Crystal, Symmetry, Case, Functional, Remark, Result
MgGeN₂, R3m, -, MACE-MPA-0 (machine-learned potential), -, lowest Γ-point phonon frequency excluding acoustic modes (imaginary reported as negative) 147.0 cm^-1
ordered Hf₀.₅Zr₀.₅N, P4/mmm, -2% uniaxial strain parallel to [100], rev-vdW-DF2, -, lowest Γ-point phonon frequency excluding acoustic modes (imaginary reported as negative) 177.1 cm^-1
ScTlS2, P63/mmc, "+2.4% biaxial strain in the (10-10) plane, other dimensions held", DFT (PBE), -, lowest Γ-point phonon frequency excluding acoustic modes (imaginary reported as negative) 26.37 cm^-1; mean high-frequency relative permittivity 8.402; isotropically averaged refractive index n(λ → ∞) 2.899
B2 RuSi, -, -1.5% equibiaxial strain in (110), DFT (PBEsol), -, lowest Γ-point phonon frequency excluding acoustic modes (imaginary reported as negative) 217.9 cm^-1
γ-GaSe, R3m, +1.5% equibiaxial strain in (0001), PBE+D3(BJ), -, lowest Γ-point phonon frequency excluding acoustic modes (imaginary reported as negative) 55.18 cm^-1
ordered Al₀.₇₅In₀.₂₅, I4/mmm, -, PBE+D3(BJ), -, lowest Γ-point phonon frequency excluding acoustic modes (imaginary reported as negative) 127.8 cm^-1
RbSbP₂, Fd-3m, -, SevenNet-l3i5 (machine-learned potential), -, lowest Γ-point phonon frequency excluding acoustic modes (imaginary reported as negative) -126.1 cm^-1
HfZrO4, P-4m2, +1.6% biaxial strain in the (001) plane, DFT (PBE), doubtful, lowest Γ-point phonon frequency excluding acoustic modes (imaginary reported as negative) -52.56 cm^-1
alpha-GeTe, R3m, "+1.5% [11-20] uniaxial strain, lateral dimensions fixed", PET-MAD-S 1.6 (machine-learned potential), -, lowest Γ-point phonon frequency excluding acoustic modes (imaginary reported as negative) 105.8 cm^-1
InMg, P4/mmm, -1% equibiaxial strain in (110), PET-OMat-S (machine-learned potential), doubtful: it relaxed to a cell whose proportions differ from the given one's by over 8%, lowest Γ-point phonon frequency excluding acoustic modes (imaginary reported as negative) 139.1 cm^-1
Na2TaNbO6, R3, +1.5% biaxial strain in the (0001) plane, DFT (r2SCAN), -, lowest Γ-point phonon frequency excluding acoustic modes (imaginary reported as negative) 142.0 cm^-1
Zr₃GeO₈, Cmmm, -, DFT (PBE), -, lowest Γ-point phonon frequency excluding acoustic modes (imaginary reported as negative) 70.43 cm^-1; mean high-frequency relative permittivity 5.058; isotropically averaged refractive index n(λ → ∞) 2.249
ordered Cd₀.₂Mg₀.₈S₀.₆Se₀.₄, R3m, -, DFT (PBEsol), -, lowest Γ-point phonon frequency excluding acoustic modes (imaginary reported as negative) 32.83 cm^-1
GePb₄, R-3m, -, MACE-MPA-0 (machine-learned potential), -, lowest Γ-point phonon frequency excluding acoustic modes (imaginary reported as negative) 12.55 cm^-1
SrCd2As2, P-3m1, on the lattice of SrCd2Sb2, DFT (PBE), -, lowest Γ-point phonon frequency excluding acoustic modes (imaginary reported as negative) 48.17 cm^-1
Ga₄Pt, Ccce, -, PET-MAD-S 1.6 (machine-learned potential), doubtful: it relaxed to a cell whose proportions differ from the given one's by over 8%, lowest Γ-point phonon frequency excluding acoustic modes (imaginary reported as negative) 70.30 cm^-1